Formula & Symmetry & Functional & Shortest distance from In to its first shell of neighbours [Å] & Longest distance from In to its first shell of neighbours [Å] \\
\hline
In6AlAs7 & #8 & r²SCAN & 2.629 & 2.656 \\
NiAl2In & #10 & GGA-PBE & 2.605 & 3.054 \\